First-principles data

Within r2SCAN+rVV10, triclinic RbGdCl4 in P-1, No. 2 is found to have an average volume per atom of 28.4 Å^3/atom. Within r²SCAN, Heusler YPd2Pb in Fm-3m, No. 225 is found to have a reflectance (λ = 450 nm) of 28 %, a reflectance (λ = 550 nm) of 51 %, a reflectance (λ = 633 nm) of 66 % and a reflectance (λ = 650 nm) of 66 %.